{"compound": "C7H7ClN4O", "space_group": "P-1", "method": "r2SCAN+rVV10", "average volume per atom [A^3/atom]": 10.1}
{"compound": "PbInBr2F", "space_group": "Pmmn", "method": "r2SCAN shifted to the HSE06 gap with spin–orbit coupling", "calculated onset energy in excess of the band gap E_g [eV]": 0.11, "direct optical absorption onset E_onset at 10 μm⁻¹ [eV]": 3.09, "absorption coefficient at 589 nm from direct transitions [per μm]": 0.00, "photovoltaic efficiency limit of a 0.5 μm film from direct optical transitions [%]": 8.2}
{"compound": "Hf3Mn2Au", "space_group": "P4/mmm", "method": "r2SCAN meta-GGA", "density of states at the Fermi energy including spin-orbit interaction [per eV per atom]": 0.99}
{"compound": "LiTlSnS2", "space_group": "C2/m", "method": "r2SCAN with spin–orbit coupling", "SOC-induced valence-band spin splitting [meV]": 0.00, "valence-band spin-splitting coefficient α [eV Å]": 0.00, "magnitude of the conduction-band spin splitting [meV]": 0.00, "conduction band spin splitting parameter α_c [eV Å]": 0.00}
{"compound": "Ca2PtGe", "space_group": "P21/m", "method": "r2SCAN meta-GGA", "elastic stiffness C44 [GPa]": 13.0, "elastic stiffness C55 [GPa]": 24.0, "elastic stiffness C66 [GPa]": 18.1, "elastic stiffness C15 [GPa]": -1.8, "elastic stiffness C25 [GPa]": -14.8, "elastic stiffness C35 [GPa]": -6.8}
{"compound": "Rb2Li2ZrS4", "space_group": "C2/m", "method": "r2SCAN shifted to the HSE06 gap", "refractive index in the long-wavelength limit": 2.22, "clamped-ion dielectric permittivity ε(∞)": 4.94, "optical constant n at 589 nm": 2.41, "static electronic birefringence": 0.144, "optical birefringence at 589 nm": 0.252, "direct optical absorption onset E_onset at 1 μm⁻¹ [eV]": 2.36}
{"compound": "La3Pd3Bi4", "space_group": "I-43d", "method": "r2SCAN+rVV10", "plasma frequency ω_p [eV]": 1.62, "root-mean-square Fermi velocity [×10⁵ m/s]": 1.94, "electrical resistivity times electron MFP [×10⁻¹⁶ Ω m²]": 40.0}
{"compound": "Ag5CdCl12", "space_group": "P-1", "method": "r2SCAN+rVV10", "closest Ag–Cl contact distance [Å]": 2.45, "closest Cd–Cl contact distance [Å]": 2.57}
{"compound": "C8H20Br4N2Pb", "space_group": "P2_1/c", "method": "r2SCAN+rVV10", "in-plane conduction-band effective mass [mₑ]": 0.30, "electron DOS effective mass [mₑ]": 2.1, "N_C (300 K) [cm⁻³]": 7.5e+19, "energy separation between the two lowest conduction bands [eV]": 0.00, "hole eff. mass [mₑ]": 0.50, "in-plane m_h* [mₑ]": 0.33}
{"compound": "Rb3Y3NpO8", "space_group": "R-3m", "method": "r2SCAN+U", "Bader partial charge averaged over Rb sites [e]": 0.83, "Bader partial charge averaged over Y sites [e]": 2.19, "Bader partial charge averaged over Np sites [e]": 2.39, "Bader partial charge averaged over O sites [e]": -1.43}
{"compound": "Rb2MgNp2S6", "space_group": "C2/m", "method": "r2SCAN+rVV10", "largest sphere-integrated spin magnetic moment [μB]": 2.93}
{"compound": "Cd4Al6O12S", "space_group": "I-43m", "method": "r2SCAN with spin–orbit coupling", "r²SCAN bandgap including SOC [eV]": 3.36}